Calculated properties

crystal	symmetry	method	nb(589 nm)	n (E ∥ c, λ = 589 nm)	refractive index at 589 nm normal to the bc plane
Rb2NbI6	C2/m	r2SCAN+rVV10 shifted to the HSE06 gap	2.52	2.53	2.96